According to DFT-r2SCAN, a neutral Ni vacancy in Fe3NiSi4 [R3] (32-atom cell) has a mean density of states in a window of roughly ±0.4 eV centred on E<sub>F</sub> of 0.382 states/eV per atom, a degree of spin polarisation around E<sub>F</sub> of -19.02 %, a net spin magnetisation per cell of 8.2 Bohr magnetons and a highest spin magnetic moment among all atomic sites of 1.564 Bohr magnetons.
At the DFT-PBEsol level, the neutral yttrium vacancy (next to 4 Zn) in Y<sub>4</sub>AgZn [P4/mmm] (cell size N<sub>atoms</sub> = 24) shows a mean density of states in a window of roughly ±0.4 eV centred on E<sub>F</sub> of 1.143 states/eV per atom.
At the mBEEF level, the neutral tungsten vacancy (site 1 of 2) in TaW<sub>2</sub>SnS<sub>8</sub> [P3m1] (cell size N<sub>atoms</sub> = 36) shows a mean density of states in a window of roughly ±0.4 eV centred on E<sub>F</sub> of 0.227 states/eV per atom.
At the TM level, indium replacing lead in Ti<sub>6</sub>Pb<sub>2</sub>O [P-3m1] (1 out of 6) shows a mean density of states in a window of roughly ±0.4 eV centred on E<sub>F</sub> of 1.014 states/eV per atom.
At the DFT-HSE06 level, zirconium replacing hafnium in HfTi<sub>5</sub>N<sub>5</sub> [C2/m] (1 out of 4) shows a mean density of states in a window of roughly ±0.4 eV centred on E<sub>F</sub> of 0.365 states/eV per atom.
According to DFT-PBEsol, MgV<sub>4</sub>GaC<sub>2</sub> [P-6m2] has a mean density of states in a window of roughly ±0.4 eV centred on E<sub>F</sub> of 0.604 states/eV per atom.
According to vdW-DF-cx, Pd substituting for Au (next to 5 Au, 1 Cu and 5 In) in Au6CuIn3 [R-3] (1 in 24) has a mean density of states in a window of roughly ±0.4 eV centred on E<sub>F</sub> of 0.311 states/eV per atom.
At the DFT-r2SCAN level, tin replacing vanadium (6-fold site) in Ti<sub>2</sub>V<sub>3</sub>C<sub>4</sub> [C2/m] (1 out of 9) shows a mean density of states in a window of roughly ±0.4 eV centred on E<sub>F</sub> of 0.457 states/eV per atom.
At the EV93 level, Mg<sub>3</sub>ZnAl<sub>3</sub>Ge<sub>2</sub> [P31m] shows a mean density of states in a window of roughly ±0.4 eV centred on E<sub>F</sub> of 0.305 states/eV per atom.
At the DFT-r2SCAN level, a neutral La vacancy (site 3 of 3) in La4Sb3O4 [C2] (33-atom cell) shows a mean density of states in a window of roughly ±0.4 eV centred on E<sub>F</sub> of 0.231 states/eV per atom.
According to DFT-PBEsol, neutral carbon on the cobalt site in MgRhCo<sub>2</sub>C [P4/mmm] (cell size N<sub>atoms</sub> = 30) has a mean density of states in a window of roughly ±0.4 eV centred on E<sub>F</sub> of 0.859 states/eV per atom, a degree of spin polarisation around E<sub>F</sub> of -29.35 %, a net spin magnetisation per cell of 5.298 Bohr magnetons and a highest spin magnetic moment among all atomic sites of 0.678 Bohr magnetons.
According to DFT-PBEsol, Ti4AlSnC2 [P-6m2] has a mean density of states in a window of roughly ±0.4 eV centred on E<sub>F</sub> of 0.413 states/eV per atom.
According to DFT (LDA), gold replacing nickel in Ni<sub>3</sub>In [P6<sub>3</sub>/mmc] (1 out of 18) has a mean density of states in a window of roughly ±0.4 eV centred on E<sub>F</sub> of 1.238 states/eV per atom and a highest spin magnetic moment among all atomic sites of 0.126 Bohr magnetons.
According to TASK, AgCu4In [F-43m] has a mean density of states in a window of roughly ±0.4 eV centred on E<sub>F</sub> of 0.310 states/eV per atom.
At the r2SCAN+SOC level, tin replacing magnesium in MgAg<sub>4</sub>Al<sub>2</sub> [R-3m] (1 out of 4) shows a mean density of states in a window of roughly ±0.4 eV centred on E<sub>F</sub> of 0.306 states/eV per atom.
According to r2SCAN+D3(BJ)-ATM+SOC, a neutral Zn-on-Pt antisite in Y2PtZn5 [P21/m] (32-atom cell) has a mean density of states in a window of roughly ±0.4 eV centred on E<sub>F</sub> of 0.473 states/eV per atom.